DFT results

a collision-limit estimate on ωB97M(2)//PBE0-D3(BJ) run on gas-phase reaction Ru(hfac)2 → Ru(hfac) + hfac, hfac: hexafluoroacetylacetonato (remark: not checked against measurements; a ground state's spin is unsure) finished: maximum possible log10 k∞ at 200 °C, k∞ in s⁻¹ = -28.6, maximum possible log10 k∞ at 300 °C, k∞ in s⁻¹ = -19.8, maximum possible log10 k∞ at 400 °C, k∞ in s⁻¹ = -13.6
a collision-limit estimate on ωB97M(2)//PBE0-D3(BJ) run on the gas-phase reaction Fe(acac)3 → Fe(acac)2 + acac, acac: acetylacetonato (remark: not checked against measurements; a ground state's spin is unsure) finished: maximum possible log10 k∞ at 200 °C, k∞ in s⁻¹ = -2.6, maximum possible log10 k∞ at 300 °C, k∞ in s⁻¹ = 1.4, maximum possible log10 k∞ at 400 °C, k∞ in s⁻¹ = 4.2
a collision-limit estimate on PBE0-D3(BJ) run on the gas-phase reaction Mg(acac)2(PMe3) → Mg(acac)2 + PMe3, acac: acetylacetonato (remark: not checked against measurements) finished: maximum possible log10 k∞ at 200 °C, k∞ in s⁻¹ = 12.7
a collision-limit estimate on r2SCAN-D4//PBE0-D3(BJ) run on gas-phase reaction GaMe2(dmae) → GaMe2 + dmae, dmae: 2-dimethylaminoethoxo (remark: not checked against measurements) finished: maximum possible log10 k∞ at 200 °C, k∞ in s⁻¹ = -25.4, maximum possible log10 k∞ at 300 °C, k∞ in s⁻¹ = -17.4, maximum possible log10 k∞ at 400 °C, k∞ in s⁻¹ = -11.8
a collision-limit estimate on ωB97M(2)//PBE0-D3(BJ) run on the gas-phase reaction Fe(C2Me2)(CO)4 → Fe(C2Me2)(CO)3 + CO, C2Me2: 2-butyne (remark: not checked against measurements) finished: maximum possible log10 k∞ at 200 °C, k∞ in s⁻¹ = 7.8, maximum possible log10 k∞ at 300 °C, k∞ in s⁻¹ = 9.6, maximum possible log10 k∞ at 400 °C, k∞ in s⁻¹ = 10.8
a collision-limit estimate on r2SCAN-D4//PBE0-D3(BJ) run on the gas-phase reaction BF2Cl → BF2 + Cl (remark: not checked against measurements) finished: maximum possible log10 k∞ at 200 °C, k∞ in s⁻¹ = -38.1, maximum possible log10 k∞ at 300 °C, k∞ in s⁻¹ = -28.5, maximum possible log10 k∞ at 400 °C, k∞ in s⁻¹ = -21.7
a collision-limit estimate on CCSD(T)//PBE0-D3(BJ) run on gas-phase reaction MgF → Mg + F (remark: not checked against measurements) finished: maximum possible log10 k∞ at 200 °C, k∞ in s⁻¹ = -32.9, maximum possible log10 k∞ at 300 °C, k∞ in s⁻¹ = -24.6, maximum possible log10 k∞ at 400 °C, k∞ in s⁻¹ = -18.8
a collision-limit estimate on ωB97M(2)//PBE0-D3(BJ) run on gas-phase reaction Fe(chd)(CO)3 → Fe(chd)(CO)2 + CO, chd: 1,3-cyclohexadiene (remark: not checked against measurements; a ground state's spin is unsure) finished: maximum possible log10 k∞ at 200 °C, k∞ in s⁻¹ = -7.3, maximum possible log10 k∞ at 300 °C, k∞ in s⁻¹ = -2.8, maximum possible log10 k∞ at 400 °C, k∞ in s⁻¹ = 0.4